Relaxed structures from a DFT study of the reaction Ga-O + H2O → Ga-OH + H-O of one molecule with one Ga-O bond in amorphous InGaZnO4

They can include metastable forms, forms that only their symmetry keeps from distorting, and reference structures, such as a clean host or a free molecule. Many lattices were held, and may come from another functional. Learned potentials proposed many of the starting structures, and made any amorphous part.

A cell of the film with the gas or its products, at a minimum along the reaction's path (15 Ga, 2 H, 15 In, 61 O and 15 Zn atoms), relaxed in r2SCAN+rVV10:
108
Lattice="11.1948 -0.2622 -0.1347 -0.2633 10.8024 -0.077 -0.1299 -0.0784 10.6733" pbc="T T T"
O 4.137 6.147 -0.07
O 5.133 0.551 0.12
O 1.173 3.969 0.107
O 10.146 1.982 0.218
O 7.827 10.215 0.232
O 9.664 7.639 0.305
O 7.187 2.771 0.385
O 3.952 3.017 0.434
Ga 3.455 7.794 0.475
Ga 0.308 7.309 0.733
H 0.446 9.749 0.699
Zn 8.405 1.268 0.794
Ga 5.754 6.054 0.761
Zn 6.361 9.027 0.759
Ga 9.41 9.391 0.753
Zn 2.762 4.912 0.86
Zn 8.484 6.271 0.857
Zn 0.461 1.273 0.986
In 10.54 3.941 1.142
O 2.123 6.883 1.344
In 3.499 1.029 1.41
O 0.859 9.047 1.377
O 4.695 8.572 1.584
O 6.931 7.295 1.72
H 1.784 9.351 1.716
O 5.692 4.683 1.913
O 8.627 4.721 1.997
O 11.001 5.918 2.016
Ga 7.219 3.498 2.141
O 9.558 9.96 2.506
O 2.814 10.116 2.485
O 8.471 1.904 2.645
O 0.933 1.187 2.872
O 2.579 4.609 2.866
O 11.036 3.264 3.055
Zn 10.226 1.265 3.277
O 3.414 2.182 3.28
Ga 4.238 9.054 3.34
In 1.615 6.531 3.386
O 6.147 2.756 3.521
Ga 1.615 3.011 3.492
In 4.601 4.182 3.636
Zn 9.789 5.447 3.625
Ga 6.949 7.105 3.567
Zn 1.206 10.287 3.653
O 8.768 7.207 3.936
Ga 9.793 8.758 3.877
O 3.198 7.708 4.178
O 0.414 8.575 4.172
O 4.921 10.587 4.247
O 5.795 8.294 4.364
O 6.169 5.691 4.471
Ga 4.045 1.121 4.657
In 7.82 2.259 4.672
O 8.877 4.247 4.897
O 0.463 5.82 4.992
O 9.897 1.612 5.213
O 2.458 0.132 5.333
O 1.38 3.051 5.374
Zn 10.586 3.44 5.445
O 3.713 4.805 5.457
O 9.453 9.655 5.452
In 4.356 6.895 5.791
In 6.074 9.746 5.933
O 7.582 0.609 5.983
Zn 0.521 7.631 5.951
In 7.425 5.212 6.07
O 4.219 1.978 6.235
O 6.699 3.204 6.31
In 1.767 4.857 6.502
Ga 2.601 9.723 6.604
Ga 9.527 0.503 6.694
O 10.068 7.049 6.779
Ga 8.999 8.491 6.824
O 4.244 8.929 6.803
In 2.153 1.783 6.864
O 2.359 6.793 6.894
O 7.186 8.196 6.958
In 4.745 3.835 7.138
O 5.468 5.848 7.255
O 1.032 9.068 7.355
Ga 6.965 1.762 7.519
O -0.117 4.334 7.505
O 0.28 1.344 7.872
O 8.779 1.861 7.965
O 2.756 3.539 8.013
O 8.084 5.482 7.955
O 9.165 9.929 8.018
O 6.272 0.119 8.114
O 2.977 0.193 8.11
In 10.121 5.726 8.37
Zn 6.528 6.912 8.517
Zn 1.882 7.548 8.556
O 5.928 2.937 8.742
In 10.481 2.646 8.91
Zn 7.429 9.811 8.885
In 0.727 10.487 8.937
In 4.386 9.984 9.005
Zn 7.565 4.119 9.418
O 5.934 8.55 9.521
O 0.458 6.863 9.617
Zn 2.348 2.846 9.779
O 2.781 8.792 9.768
O 9.518 4.354 9.896
O 6.915 5.797 10.177
Ga 5.385 2.27 10.39
O 1.91 1.032 10.525
O 10.669 10.081 10.457

A cell of the film with the gas or its products, at a minimum along the reaction's path (15 Ga, 2 H, 15 In, 61 O and 15 Zn atoms), relaxed in r2SCAN+rVV10:
108
Lattice="11.1948 -0.2622 -0.1347 -0.2633 10.8024 -0.077 -0.1299 -0.0784 10.6733" pbc="T T T"
O 4.967 0.529 0.149
O 1.085 4.231 0.096
O -0.213 10.119 0.13
O 10.064 1.917 0.231
O 2.331 9.926 0.214
O 7.89 10.177 0.322
O 7.085 2.698 0.441
O 3.814 3.046 0.375
O 9.494 7.544 0.41
Ga 3.163 8.159 0.571
Ga 0.096 7.217 0.691
Zn 6.559 8.783 0.713
H 1.467 9.755 0.651
Zn 8.278 6.131 0.828
O 3.768 6.385 0.841
Ga 9.465 9.333 0.835
Zn 8.32 1.233 0.863
Ga 5.52 5.975 0.876
Zn 0.276 1.101 1.043
Zn 2.697 4.772 1.018
In 10.461 3.881 1.145
H 4.647 10.012 1.142
In 3.165 1.075 1.297
O 4.721 9.069 1.472
O 1.604 7.88 1.558
O 6.747 7.175 1.757
O 5.602 4.542 1.941
O 8.559 4.664 2.031
O -0.173 6.06 2.113
Ga 7.162 3.429 2.204
O 9.621 9.917 2.58
O 8.421 1.84 2.704
O 0.944 1.119 2.847
O 3.042 10.474 2.855
O 10.959 3.173 3.035
O 2.463 4.734 2.95
O 3.314 2.32 3.244
Zn 10.213 1.21 3.323
In 1.592 6.698 3.359
Ga 1.545 3.066 3.523
Ga 4.395 9.21 3.461
O 6.127 2.771 3.629
Ga 6.979 7.113 3.61
Zn 1.249 10.199 3.595
In 4.532 4.156 3.684
Zn 9.821 5.364 3.654
O 8.81 7.142 3.858
Ga 9.793 8.707 3.944
O 3.393 7.709 4.068
O 6.081 8.587 4.117
O 0.433 8.546 4.183
Ga 3.839 1.032 4.524
O 5.228 -0.108 4.587
O 6.069 5.815 4.556
In 7.765 2.167 4.733
O 8.816 4.222 4.949
O 0.42 5.844 4.928
O 9.856 1.551 5.237
O 2.311 0.071 5.413
O 1.252 3.026 5.387
Zn 10.473 3.365 5.546
O 3.656 4.787 5.467
O 9.483 9.58 5.522
In 4.27 6.84 5.841
Zn 0.491 7.621 6.003
In 6.118 9.702 5.979
O 7.632 0.556 6.089
O 4.042 2 6.102
In 7.352 5.199 6.112
O 6.676 3.157 6.38
In 1.686 4.835 6.42
Ga 9.572 0.439 6.748
O 4.238 8.871 6.735
Ga 2.588 9.701 6.67
O 2.252 6.776 6.809
O 10.033 6.973 6.791
O 7.159 8.021 6.812
In 2.081 1.734 6.869
Ga 8.955 8.412 6.871
In 4.683 3.738 7.11
O 5.377 5.766 7.302
O 1.043 9.025 7.479
Ga 6.956 1.714 7.581
O -0.173 4.271 7.552
O 0.197 1.244 7.834
O 2.677 3.568 7.945
O 7.994 5.475 8.026
O 8.757 1.78 8.055
O 9.169 9.834 8.072
O 6.269 0.07 8.173
O 3.004 0.151 8.184
In 10.054 5.651 8.382
Zn 6.447 6.872 8.513
Zn 1.873 7.457 8.563
O 5.841 2.861 8.775
In 10.45 2.568 8.953
In 4.419 9.866 9.009
Zn 7.502 9.89 8.976
In 0.744 10.484 9.047
Zn 7.44 4.073 9.441
O 3.428 8.08 9.441
O 6.152 8.539 9.492
O 0.37 6.885 9.603
Zn 2.188 3.079 9.703
O 9.399 4.305 9.923
O 6.604 5.687 10.211
O 1.538 1.395 10.393
Ga 5.276 2.232 10.436

A cell of the film after the reaction (15 Ga, 2 H, 15 In, 61 O and 15 Zn atoms), relaxed in r2SCAN+rVV10:
108
Lattice="11.1948 -0.2622 -0.1347 -0.2633 10.8024 -0.077 -0.1299 -0.0784 10.6733" pbc="T T T"
O -0.065 10.103 0.117
O 5.241 0.527 0.23
O 1.174 4.232 0.151
O 7.97 10.303 0.213
O 10.147 1.927 0.316
O 2.558 10.171 0.337
O 3.766 2.796 0.362
O 7.136 2.81 0.366
H 1.589 9.999 0.437
O 9.5 7.67 0.498
Zn 6.155 9.783 0.62
Zn 8.384 1.358 0.746
Ga 0.087 7.32 0.688
Ga 3.205 8.247 0.65
O 3.78 6.412 0.802
Ga 9.518 9.476 0.802
Zn 0.547 1.191 0.86
Ga 5.524 5.971 0.87
Zn 2.702 4.85 1.036
Zn 8.229 6.358 0.971
In 10.491 3.929 1.106
O 1.617 7.949 1.549
In 3.495 1.008 1.552
O 4.802 8.828 1.733
O 5.529 4.452 1.827
H 5.549 8.061 1.82
O 6.578 7.204 1.905
O 8.55 4.756 2.004
O -0.163 6.105 2.082
Ga 7.187 3.47 2.171
O 8.397 1.905 2.614
O 9.659 10.023 2.567
O 1.097 1.168 2.687
O 11.006 3.182 2.992
O 2.514 4.709 2.96
O 3.088 10.398 3.01
Zn 10.229 1.271 3.133
In 1.569 6.69 3.322
O 3.414 2.282 3.356
Ga 1.598 3.035 3.48
O 6.132 2.733 3.555
Zn 9.807 5.369 3.646
Ga 4.35 9.117 3.614
Zn 1.23 10.229 3.57
In 4.584 4.149 3.691
Ga 6.942 7.026 3.716
O 8.775 7.185 3.81
Ga 9.758 8.753 3.902
O 0.379 8.581 4.15
O 3.261 7.674 4.163
O 6.21 5.555 4.507
O 5.365 -0.156 4.554
Ga 3.919 0.965 4.633
O 5.833 8.225 4.561
In 7.749 2.135 4.668
O 8.87 4.189 4.94
O 0.423 5.836 4.891
O 9.796 1.518 5.044
O 1.302 3 5.342
O 2.318 0.065 5.408
Zn 10.516 3.27 5.481
O 3.701 4.786 5.476
O 9.353 9.537 5.509
In 4.262 6.863 5.887
Zn 0.449 7.561 5.942
O 7.626 0.553 6.089
In 6.066 9.731 6.116
O 4.108 1.911 6.209
In 7.416 5.098 6.155
O 6.679 3.111 6.353
In 1.7 4.809 6.385
Ga 9.545 0.445 6.591
O 9.962 6.883 6.713
Ga 2.471 9.666 6.671
O 2.242 6.737 6.847
O 4.153 8.909 6.8
In 2.087 1.723 6.889
Ga 9.008 8.387 6.919
In 4.702 3.749 7.104
O 7.191 8.245 7.185
O 5.427 5.815 7.303
O 0.092 1.161 7.41
O 0.917 8.937 7.378
O -0.141 4.202 7.502
Ga 6.974 1.715 7.598
O 2.708 3.572 7.925
O 8.782 1.725 8.035
O 7.996 5.475 8.059
O 9.294 9.795 8.139
O 2.825 0.091 8.197
O 6.222 0.087 8.188
In 10.075 5.565 8.334
Zn 6.403 6.932 8.613
Zn 1.799 7.429 8.573
O 5.844 2.899 8.76
In 0.29 10.439 8.762
In 10.512 2.452 8.92
Zn 7.459 9.743 8.893
In 4.267 9.911 8.983
Zn 7.5 4.136 9.514
O 3.255 8.158 9.499
O 0.273 6.91 9.594
O 5.964 8.633 9.649
Zn 2.223 3.096 9.701
O 1.049 1.554 9.765
O 9.483 4.21 9.858
O 6.676 5.786 10.263
Ga 5.329 2.253 10.414

A cell of the film after the reaction (15 Ga, 2 H, 15 In, 61 O and 15 Zn atoms), relaxed in r2SCAN+rVV10:
108
Lattice="10.7623 0.0658 0.0979 0.0632 10.8061 0.1781 0.0955 0.1814 10.9394" pbc="T T T"
In 6.348 4.448 0.144
In 1.49 4.77 0.152
Ga 6.191 9.55 0.233
In 10.012 1.989 0.27
O 2.858 10.687 0.31
O 7.651 8.479 0.41
O 3.58 2.454 0.492
O 8.598 0.454 0.742
O 6.417 2.528 0.889
O 0.098 6.276 0.987
In 3.819 6.855 1.033
O 0.109 8.957 1.04
Ga 4.114 0.805 1.094
Ga 9.339 5.193 1.326
O 10.584 3.679 1.434
O 5.683 10.681 1.605
O 2.817 4.966 1.75
O 5.791 6.267 1.806
O 0.182 0.926 1.901
Zn 7.259 7.56 2.044
In 1.699 10.12 1.993
O 2.923 8.285 2.333
Zn 3.393 3.119 2.399
O 8.062 4.122 2.465
O 3.081 0.964 2.649
Ga 6.897 2.71 2.632
O 8.82 6.531 2.675
Zn 10.518 7.625 2.705
In 9.183 10.753 2.911
In 0.097 2.571 3.32
O 5.255 3.376 3.34
O 7.513 9.219 3.253
Zn 5.367 5.428 3.456
H 4.244 8.933 3.503
O 7.576 1.279 3.563
Zn 1.998 5.214 3.554
Zn 6.159 10.609 3.561
O 1.977 3.279 3.921
H 4.954 1.929 3.99
Ga 8.466 5.237 3.996
O 0.871 6.695 4.107
O 9.99 9.106 4.092
O 3.706 5.856 4.243
Zn 2.474 7.913 4.205
O 4.57 9.517 4.237
O 1.756 9.913 4.224
Ga 3.265 0.208 4.336
O 10.063 1.01 4.52
O 5.053 1.104 4.517
O 9.938 4.249 4.499
O 6.813 5.032 4.872
Ga 8.152 8.655 4.931
Ga 0.205 10.162 5.304
Zn 5.704 3.48 5.414
O 8.857 6.879 5.351
Zn 8.201 1.207 5.518
O 6.445 7.933 5.541
Zn 2.352 2.739 5.809
Ga 10.674 6.877 5.795
O 3.321 7.904 5.936
O 2.881 0.881 5.977
Zn 3.843 5.837 6.093
Ga 4.934 8.814 6.188
O 8.544 10.019 6.169
Zn 9.913 4.007 6.402
O 4.08 3.497 6.548
In 7.141 6.294 6.615
O 0.525 8.289 6.604
O 6.567 2.24 6.657
O 5.839 10.298 6.813
O 9.015 2.352 6.876
In 4.71 1.241 7.001
O 0.897 3.076 7.044
O 0.474 10.74 7.04
O 10.67 5.682 7.176
O 5.271 5.965 7.473
O 2.612 5.701 7.633
O 8.213 4.841 7.671
In 2.398 7.743 7.854
In 7.539 9.847 8.033
In 10.46 1.54 8.125
Ga 7.632 3.08 8.055
Ga 1.236 4.547 8.125
O 4.29 8.66 8.163
Ga 10.779 9.363 8.277
O 7.498 7.669 8.358
In 4.385 4.346 8.579
O 3.762 1.031 8.814
In 9.276 6.092 9.04
O 9.397 10.397 9.037
O 6.178 3.433 9.218
In 5.574 7.364 9.177
O 1.632 9.163 9.219
O 2.543 3.758 9.408
O 8.775 2.434 9.515
O 10.245 7.874 9.467
O 0.11 4.755 9.586
Zn 3.545 9.943 9.567
O 6.592 10.803 9.688
O 0.818 1.556 9.787
Ga 2.635 1.906 9.972
O 4.883 5.719 10.275
O 2.389 6.893 10.419
Zn 7.234 1.543 10.454
Ga 0.837 7.881 10.683
O 8.289 5.526 10.821
O 4.869 8.609 10.774
Zn 9.293 9.734 10.908

A cell of the film with the gas or its products, at a minimum along the reaction's path (15 Ga, 2 H, 15 In, 61 O and 15 Zn atoms), relaxed in r2SCAN+rVV10:
108
Lattice="10.7623 0.0658 0.0979 0.0632 10.8061 0.1781 0.0955 0.1814 10.9394" pbc="T T T"
In 1.531 4.688 0.168
Ga 6.248 9.45 0.232
In 10.037 1.895 0.272
O 2.859 10.616 0.348
O 3.557 2.384 0.531
O 7.662 8.341 0.484
O 8.625 0.368 0.742
O 6.4 2.452 0.869
In 3.847 6.796 0.921
O 0.119 6.19 0.998
O 0.118 8.878 1.033
Ga 4.144 0.724 1.079
Ga 9.37 5.075 1.313
O 10.645 3.601 1.408
O 5.774 5.833 1.539
O 5.716 10.598 1.564
O 2.865 4.861 1.793
O 0.206 0.86 1.922
In 1.694 10.021 2.012
Zn 7.205 7.35 2.061
O 2.803 8.14 2.2
Zn 3.285 2.897 2.479
Ga 6.824 2.58 2.636
O 8.214 3.805 2.56
O 3.239 0.876 2.706
O 8.819 6.359 2.662
Zn 10.543 7.534 2.711
In 9.17 10.708 2.92
Zn 4.845 5.075 3.001
O 7.655 9.179 3.271
In 10.769 2.601 3.417
O 5.199 3.169 3.405
Zn 6.162 10.391 3.467
O 7.354 1.114 3.628
Zn 1.859 5.123 3.556
O 5.889 7.203 3.609
O 1.907 3.188 3.92
Ga 8.473 5.075 3.978
H 6.217 6.369 4.061
O 0.938 6.709 4.104
Zn 2.798 7.806 4.074
O 10.08 9.065 4.077
O 1.744 9.899 4.246
O 3.594 5.696 4.252
H 6.024 7.824 4.389
O 9.969 0.985 4.503
O 10.025 4.267 4.546
O 4.744 9.802 4.53
Ga 3.276 10.887 4.541
O 6.842 5.078 4.864
Ga 8.317 8.672 4.953
Zn 5.654 3.542 5.311
Ga 0.165 10.136 5.337
O 8.924 6.892 5.362
Zn 8.137 1.172 5.539
O 3.296 1.067 5.845
Zn 2.419 2.779 5.804
Ga 10.746 6.868 5.778
O 6.613 8.14 5.78
O 3.502 7.919 5.857
Zn 3.964 5.887 6.048
O 8.774 9.999 6.218
Ga 5.03 9.058 6.256
Zn 9.956 3.997 6.444
O 6.626 2.345 6.506
O 4.123 3.539 6.564
In 7.263 6.302 6.615
O 0.576 8.288 6.618
O 9.059 2.309 6.887
O 6.057 10.491 6.928
O 0.959 3.079 7.045
O 0.645 10.753 7.039
In 4.879 1.371 7.206
O 10.719 5.692 7.184
O 5.365 6.001 7.393
O 2.674 5.732 7.595
O 8.276 4.82 7.697
In 2.475 7.786 7.712
Ga 7.681 3.066 8.034
In 10.525 1.528 8.116
Ga 1.291 4.578 8.115
O 4.355 8.756 8.111
In 7.689 9.797 8.058
Ga 10.877 9.364 8.299
O 7.597 7.633 8.413
In 4.391 4.405 8.506
O 3.768 0.989 8.859
O 6.145 3.316 9.117
In 9.324 6.075 9.085
In 5.618 7.376 9.087
O 9.508 10.391 9.068
O 1.717 9.08 9.209
O 2.588 3.745 9.394
O 8.79 2.394 9.524
O 10.264 7.881 9.512
O 0.163 4.737 9.576
Zn 3.55 9.905 9.61
O 6.689 10.709 9.717
O 0.857 1.524 9.789
Ga 2.654 1.911 9.984
O 4.903 5.706 10.1
O 2.401 6.791 10.409
Zn 7.287 1.466 10.474
Ga 0.878 7.798 10.703
O 4.901 8.552 10.729
O 8.323 5.373 10.815
Zn 9.319 9.601 10.925
In 6.419 4.532 10.977

A cell of the film after the reaction (15 Ga, 2 H, 15 In, 61 O and 15 Zn atoms), relaxed in r2SCAN+rVV10:
108
Lattice="10.7623 0.0658 0.0979 0.0632 10.8061 0.1781 0.0955 0.1814 10.9394" pbc="T T T"
In 10.051 1.954 0.304
In 6.461 4.668 0.326
O 2.836 10.651 0.307
O 3.524 2.427 0.388
O 7.655 8.417 0.491
O 8.645 0.388 0.712
O 6.455 2.644 0.75
Ga 4.103 0.787 1.006
O 0.307 6.254 0.97
In 3.744 6.894 1.004
O 0.136 8.942 1.014
O 10.629 3.645 1.435
Ga 9.543 5.206 1.417
O 5.726 10.71 1.444
O 5.683 6.242 1.552
O 2.822 4.932 1.704
O 0.186 0.916 1.943
In 1.671 10.13 1.998
Zn 7.332 7.402 2.128
O 2.684 8.246 2.229
Zn 3.314 3.065 2.321
Ga 6.833 2.664 2.563
O 7.968 4.113 2.557
O 3.282 0.99 2.66
O 9.047 6.506 2.683
Zn 10.69 7.633 2.739
In 9.121 10.73 2.888
O 5.169 3.36 3.178
Zn 5.191 5.35 3.238
In 0.089 2.587 3.317
O 7.572 9.126 3.272
O 7.323 1.114 3.414
Zn 6.105 10.387 3.359
Zn 1.906 5.197 3.523
O 1.993 3.248 3.901
O 6.721 6.306 3.916
Ga 8.422 5.289 4.025
O 10.048 9.162 4.045
O 3.632 5.955 4.099
Zn 2.739 7.893 4.107
O 0.956 6.754 4.2
Ga 3.242 0.166 4.321
O 1.704 10.098 4.268
O 10.104 4.383 4.356
O 9.877 1.107 4.514
O 4.708 9.8 4.457
H 6.481 7.04 4.571
Zn 4.901 2.866 4.999
Ga 8.267 8.659 4.953
O 8.9 6.928 5.417
Ga 10.836 10.306 5.409
Zn 8.018 1.173 5.453
O 3.624 1.343 5.646
O 7.7 4.481 5.628
H 7.148 3.601 5.722
O 6.565 8.016 5.723
O 6.468 2.29 5.918
Zn 2.318 2.788 5.857
Ga 10.719 6.809 5.861
O 3.443 8.002 5.864
Zn 3.816 5.837 5.975
Zn 9.793 3.887 6.189
Ga 5.033 8.999 6.175
O 8.741 10.029 6.169
O 3.938 3.817 6.405
In 7.251 6.254 6.748
O 0.512 8.257 6.675
O 6.1 10.422 6.847
O 8.845 2.345 6.997
O 0.793 3.058 6.962
O 0.611 10.8 7.009
O 10.356 5.555 7.186
In 5.125 1.303 7.363
O 2.354 5.823 7.366
O 5.238 6.06 7.354
In 2.471 7.829 7.718
Ga 1.149 4.583 8.015
In 7.69 9.784 8.047
In 10.43 1.538 8.116
O 4.361 8.785 8.094
Ga 7.74 3.175 8.27
Ga 10.86 9.394 8.281
In 4.483 4.34 8.416
O 7.763 4.993 8.379
O 7.53 7.702 8.441
O 3.573 0.953 8.647
O 5.963 2.798 8.669
O 9.487 10.433 9.039
In 5.533 7.345 9.096
O 2.587 3.792 9.207
In 9.302 6.153 9.185
O 1.688 9.143 9.202
O 8.782 2.444 9.645
O 0.155 4.762 9.569
O 10.253 7.949 9.551
Zn 3.529 9.924 9.579
O 6.633 10.75 9.657
O 0.817 1.601 9.754
Ga 2.625 1.957 9.845
O 5.038 5.544 10.059
O 2.494 6.871 10.3
Zn 7.254 1.44 10.528
Ga 0.938 7.872 10.68
O 4.84 8.581 10.71
Zn 9.333 9.605 10.913
In 1.701 4.921 10.974
O 8.431 5.613 11.009
Ga 6.306 9.632 11.111
